Computed values

We ran HSE06 on r2SCAN geometries on a hydroxyl's O at interstitial H (charge -1; with two electrons trapped on metals) in gallium zinc oxide (amorphous, 2 Ga per 1 Zn) (remark: such values missed their lab check; a learned potential made the glass; some sites may ionize in a larger cell; some sites aren't minima in HSE06; most sites include a lasting rearrangement of the glass) and found that its size of the quadrupole coupling C_Q of ¹⁷O (mean over the 10 sites where it's bonded to 1 Ga and 2 Zn) is 5.21 MHz.
We ran HSE06 on r2SCAN geometries on the O atom (of those within 4 Å) whose 1s level changes most at an O vacancy holding one H (charge -1; with two electrons trapped on metals) in amorphous In-Ga-Zn oxide (In:Ga:Zn = 2:1:3) (remark: such values missed their lab check; a learned potential made the glass; most sites may ionize in a larger cell; some sites aren't minima in HSE06; some sites include a lasting rearrangement of the glass; most sites are probably less stable than at charge +1) and found that its size of the quadrupole coupling C_Q of ¹⁷O (mean over 25 sites) is 3.54 MHz, its size of the quadrupole coupling C_Q of ¹⁷O (lowest of 25 sites) is 1.51 MHz, its size of the quadrupole coupling C_Q of ¹⁷O (highest of 25 sites) is 5.98 MHz, its scatter (1σ) of the size of the quadrupole coupling C_Q of ¹⁷O (over 25 sites) is 1.30 MHz, its size of the quadrupole coupling C_Q of ¹⁷O (mean over the 3 sites where it's bonded to 1 In, 1 Ga and 2 Zn) is 2.60 MHz and its size of the quadrupole coupling C_Q of ¹⁷O (mean over the 5 sites where it's bonded to 1 In and 2 Zn) is 4.61 MHz.
We ran LAK on r2SCAN geometries on the O atom (of those within 4 Å) whose 1s level changes most at an O vacancy holding one H (charge +1) in amorphous In-Zn oxide (In:Zn = 2:1) (remark: such values missed their lab check; a learned potential made the glass; some sites aren't minima in HSE06; some sites include a lasting rearrangement of the glass) and found that its size of the quadrupole coupling C_Q of ¹⁷O (mean over 24 sites) is 2.70 MHz, its size of the quadrupole coupling C_Q of ¹⁷O (lowest of 24 sites) is 0.66 MHz, its size of the quadrupole coupling C_Q of ¹⁷O (highest of 24 sites) is 4.92 MHz, its scatter (1σ) of the size of the quadrupole coupling C_Q of ¹⁷O (over 24 sites) is 1.20 MHz, its size of the quadrupole coupling C_Q of ¹⁷O (mean over the 6 sites where it's bonded to 3 In) is 4.10 MHz and its size of the quadrupole coupling C_Q of ¹⁷O (mean over the 6 sites where it's bonded to 3 In and 1 Zn) is 2.08 MHz.
When a hydroxyl's O at interstitial H (charge +1) in indium zinc oxide (amorphous, 1 In per 1 Zn) is calculated with HSE06 on r2SCAN geometries (remark: such values missed their lab check; a learned potential made the glass; some sites aren't minima in HSE06; some sites include a lasting rearrangement of the glass), the size of the quadrupole coupling C_Q of ¹⁷O (mean over 28 sites) is 4.77 MHz, the size of the quadrupole coupling C_Q of ¹⁷O (lowest of 28 sites) is 2.03 MHz, the size of the quadrupole coupling C_Q of ¹⁷O (highest of 28 sites) is 6.94 MHz, the scatter (1σ) of the size of the quadrupole coupling C_Q of ¹⁷O (over 28 sites) is 1.13 MHz, the size of the quadrupole coupling C_Q of ¹⁷O (mean over the 9 sites where it's bonded to 2 In and 1 Zn) is 4.50 MHz and the size of the quadrupole coupling C_Q of ¹⁷O (mean over the 8 sites where it's bonded to 3 In) is 4.78 MHz.
When the O atom (of those within 4 Å) whose 1s level changes most at interstitial H (charge -1) in indium gallium oxide (amorphous, 1 In per 2 Ga) is calculated with DFT-r2SCAN (remark: such values missed their lab check; a learned potential made the glass; some sites include a lasting rearrangement of the glass; most sites probably have a lower form), the size of the quadrupole coupling C_Q of ¹⁷O (mean over 32 sites) is 4.34 MHz, the size of the quadrupole coupling C_Q of ¹⁷O (lowest of 32 sites) is 1.69 MHz, the size of the quadrupole coupling C_Q of ¹⁷O (highest of 32 sites) is 6.35 MHz, the scatter (1σ) of the size of the quadrupole coupling C_Q of ¹⁷O (over 32 sites) is 1.42 MHz, the size of the quadrupole coupling C_Q of ¹⁷O (mean over the 3 sites where it's bonded to 3 Ga) is 5.40 MHz and the size of the quadrupole coupling C_Q of ¹⁷O (mean over the 6 sites where it's bonded to 2 In and 1 Ga) is 5.00 MHz.
When the O atom (of those within 4 Å) whose 1s level changes most at an O vacancy holding one H (charge -1; with two electrons trapped on metals) in low-density amorphous structure of InGaZnO$_4$ at 4.75 grams per cubic centimetre is calculated with LAK on r2SCAN geometries (remark: such values missed their lab check; a learned potential made the glass; most sites may ionize in a larger cell; some sites aren't minima in HSE06; some sites include a lasting rearrangement of the glass; most sites are probably less stable than at charge +1), the size of the quadrupole coupling C_Q of ¹⁷O (mean over the 3 sites where it's bonded to 2 In, 1 Ga and 1 Zn) is 2.42 MHz.
When a hydroxyl's O at interstitial H (charge +1) in a-InGaZnO (In:Ga:Zn = 4:1:1) is calculated with LAK on r2SCAN geometries (remark: such values missed their lab check; a learned potential made the glass; some sites aren't minima in HSE06; some sites include a lasting rearrangement of the glass), the size of the quadrupole coupling C_Q of ¹⁷O (mean over the 6 sites where it's bonded to 2 In and 1 Zn) is 4.76 MHz and the size of the quadrupole coupling C_Q of ¹⁷O (mean over the 11 sites where it's bonded to 3 In) is 5.59 MHz.
We ran DFT-r2SCAN on the O atom (of those within 4 Å) whose 1s level changes most at interstitial H (charge -1) in a-InGaZnO (In:Ga:Zn = 2:1:1) (remark: such values missed their lab check; a learned potential made the glass; some sites aren't minima in HSE06; some sites include a lasting rearrangement of the glass; most sites probably have a lower form) and found that its size of the quadrupole coupling C_Q of ¹⁷O (mean over the 4 sites where it's bonded to 1 In, 1 Ga and 1 Zn) is 4.55 MHz.
We ran HSE06 on r2SCAN geometries on a hydroxyl's O at interstitial H (charge +1) in indium zinc oxide (amorphous, 1 In per 2 Zn) (remark: such values missed their lab check; a learned potential made the glass; some sites aren't minima in HSE06; some sites include a lasting rearrangement of the glass) and found that its size of the quadrupole coupling C_Q of ¹⁷O (mean over 27 sites) is 5.07 MHz, its size of the quadrupole coupling C_Q of ¹⁷O (lowest of 27 sites) is 2.26 MHz, its size of the quadrupole coupling C_Q of ¹⁷O (highest of 27 sites) is 7.22 MHz, its scatter (1σ) of the size of the quadrupole coupling C_Q of ¹⁷O (over 27 sites) is 1.36 MHz, its size of the quadrupole coupling C_Q of ¹⁷O (mean over the 3 sites where it's bonded to 2 In) is 5.74 MHz and its size of the quadrupole coupling C_Q of ¹⁷O (mean over the 6 sites where it's bonded to 2 In and 1 Zn) is 5.06 MHz.
When the O atom (of those within 4 Å) whose 1s level changes most at an O vacancy (charge 0) in indium gallium oxide (amorphous, 2 In per 1 Ga) is calculated with LAK on r2SCAN geometries (remark: such values missed their lab check; a learned potential made the glass; some sites may ionize in a larger cell; some sites aren't minima in HSE06; some sites include a lasting rearrangement of the glass), the size of the quadrupole coupling C_Q of ¹⁷O (mean over the 8 sites where it's bonded to 3 In and 1 Ga) is 2.58 MHz, the size of the quadrupole coupling C_Q of ¹⁷O (mean over the 3 sites where it's bonded to 4 In) is 3.03 MHz and the size of the quadrupole coupling C_Q of ¹⁷O (mean over the 5 sites where it's bonded to 1 In and 2 Ga) is 4.05 MHz.
When the O atom (of those within 4 Å) whose 1s level changes most at interstitial H (charge -1) in a-InGaZnO (In:Ga:Zn = 2:1:2) is calculated with LAK on r2SCAN geometries (remark: such values missed their lab check; a learned potential made the glass; some sites aren't minima in HSE06; some sites include a lasting rearrangement of the glass; most sites probably have a lower form), the size of the quadrupole coupling C_Q of ¹⁷O (mean over the 5 sites where it's bonded to 1 In, 1 Ga and 1 Zn) is 4.00 MHz and the size of the quadrupole coupling C_Q of ¹⁷O (mean over the 4 sites where it's bonded to 1 In and 3 Zn) is 2.93 MHz.
When a hydroxyl's O at interstitial H (charge -1; with two electrons trapped on metals) in indium zinc oxide (amorphous, 5 In per 1 Zn) is calculated with DFT-r2SCAN (remark: such values missed their lab check; a learned potential made the glass; most sites may ionize in a larger cell; some sites aren't minima in HSE06; most sites include a lasting rearrangement of the glass; most sites are probably less stable than at charge +1), the size of the quadrupole coupling C_Q of ¹⁷O (mean over the 4 sites where it's bonded to 1 In and 1 Zn) is 5.79 MHz.
When the O atom (of those within 4 Å) whose 1s level changes most at an O vacancy (charge 0) in a-InGaZnO (In:Ga:Zn = 3:2:1) is calculated with HSE06 on r2SCAN geometries (remark: such values missed their lab check; a learned potential made the glass; some sites may ionize in a larger cell; some sites aren't minima in HSE06; some sites include a lasting rearrangement of the glass), the size of the quadrupole coupling C_Q of ¹⁷O (mean over 32 sites) is 4.27 MHz, the size of the quadrupole coupling C_Q of ¹⁷O (lowest of 32 sites) is 2.03 MHz, the size of the quadrupole coupling C_Q of ¹⁷O (highest of 32 sites) is 6.05 MHz, the scatter (1σ) of the size of the quadrupole coupling C_Q of ¹⁷O (over 32 sites) is 1.26 MHz, the size of the quadrupole coupling C_Q of ¹⁷O (mean over the 7 sites where it's bonded to 2 In and 1 Ga) is 4.69 MHz and the size of the quadrupole coupling C_Q of ¹⁷O (mean over the 3 sites where it's bonded to 3 In) is 5.54 MHz.
We ran LAK on r2SCAN geometries on the O atom (of those within 4 Å) whose 1s level changes most at an O vacancy holding one H (charge -1; with two electrons trapped on metals) in a-InGaZnO (In:Ga:Zn = 2:3:1) (remark: such values missed their lab check; a learned potential made the glass; some sites may ionize in a larger cell; some sites aren't minima in HSE06; some sites include a lasting rearrangement of the glass; most sites are probably less stable than at charge +1) and found that its size of the quadrupole coupling C_Q of ¹⁷O (mean over 30 sites) is 3.79 MHz, its size of the quadrupole coupling C_Q of ¹⁷O (lowest of 30 sites) is 2.11 MHz, its size of the quadrupole coupling C_Q of ¹⁷O (highest of 30 sites) is 6.62 MHz, its scatter (1σ) of the size of the quadrupole coupling C_Q of ¹⁷O (over 30 sites) is 1.24 MHz, its size of the quadrupole coupling C_Q of ¹⁷O (mean over the 4 sites where it's bonded to 2 In and 1 Ga) is 4.77 MHz and its size of the quadrupole coupling C_Q of ¹⁷O (mean over the 3 sites where it's bonded to 2 In and 2 Ga) is 2.70 MHz.